Simulation summary

transition-state theory on optB88-vdW//r2SCAN+rVV10 (no better than guessing on published processes) gives the initial uptake of (2,4-dimethylpentadienyl)(ethylcyclopentadienyl)ruthenium after the inhibitor butanal (100 Pa; a full layer wherever it stays) on bare TiN(100) vs. a-SiO2, σ(OH) = 4.1 nm⁻² (precursor partial pressure 10 Pa) (remark: r2SCAN+rVV10 missed its lab check on sticking probabilities; first steps on ideal surfaces, not a film's selectivity; one patch of a glass that a learned potential made; the limits are for a further step that takes 1 s or no time; the slab has a lower form; this approach missed its lab check on selectivity; uptake on SiO2 is rough; uptake on TiN(100) may be too low) a lower limit of lg(r_TiN(100)/r_SiO2) at 150 °C of -70.1 and an upper bound on log10(r_TiN(100)/r_SiO2) at 150 °C of -65.8.